Simulation summary

When an H atom (neighbours Ga at 1.52 Å (which has 3 O), Zn at 1.94 Å (4 O); nearest O at 2.05 and 2.73 Å) at an O vacancy with one H 3.1 Å away (charge -1; as H on metal; the missing O was bonded to 1 In, 2 Ga and 1 Zn; the metals nearest to the vacant site are Zn at 1.6 Å, In at 2.0 Å, Ga at 2.3 Å, In at 3.2 Å and Ga at 3.4 Å) in low-density non-crystalline InGaZnO4 (mass density 5.24 g/cm³) is calculated with LAK on r2SCAN geometries (remark: such values missed their lab check, which had only other elements; a learned potential made the glass; it may ionize in a larger cell; metals trap two of the electrons, and in HSE06 such forms are almost never as stable as charge +1), the quadrupole coupling C_Q of ²H is 0.089 MHz and the field-gradient asymmetry η is 0.19.
When an H atom (neighbours Ga at 1.67 Å (which has 4 O), In at 2.22 Å (4 O); nearest O at 2.52 and 2.56 Å) at an O vacancy holding two H (charge +2; as one H on metal and a hydroxyl; the missing O was bonded to 2 In and 2 Ga; nearest metals Ga at 2.0 Å, In at 2.3 Å, Ga at 2.3 Å, In at 3.0 Å and In at 3.3 Å) in amorphous indium gallium oxide with an atomic In:Ga ratio of 1:1 is calculated with LAK on r2SCAN geometries (remark: such values missed their lab check, which had only other elements; a learned potential made the glass), the quadrupole coupling C_Q of ²H is 0.064 MHz and the field-gradient asymmetry η is 0.10.
We ran HSE06 on r2SCAN geometries on an H atom (of a hydroxyl; nearest O at 1.089 and 1.37 Å; its O has Ga at 1.87 Å (which has 4 O), Ga at 1.88 Å (4 O)) at interstitial H (charge -1; as a hydroxyl; nearest metals Ga at 2.4 Å, Ga at 2.4 Å, Ga at 2.5 Å, Ga at 2.7 Å and In at 2.9 Å) in amorphous indium gallium oxide with an atomic In:Ga ratio of 1:2 (remark: such values missed their lab check, which had only other elements; a learned potential made the glass; metals trap two of the electrons, and in HSE06 such forms are almost never as stable as charge +1; includes a lasting rearrangement of the glass) and found that its quadrupole coupling C_Q of ²H is 0.058 MHz and its field-gradient asymmetry η is 0.33.
We ran LAK on r2SCAN geometries on an H atom (neighbours Ga at 1.55 Å (which has 3 O); nearest O at 2.74 and 2.81 Å) at an O vacancy holding one H (charge +1; as H on metal; the missing O was bonded to 1 In and 2 Ga; nearest metals Ga at 1.8 Å, Ga at 2.2 Å, In at 3.3 Å, In at 3.4 Å and Ga at 3.5 Å) in non-crystalline In–Ga–Zn oxide with [In]:[Ga]:[Zn] = 1:2:1 (remark: such values missed their lab check, which had only other elements; a learned potential made the glass) and found that its quadrupole coupling C_Q of ²H is 0.089 MHz and its field-gradient asymmetry η is 0.04.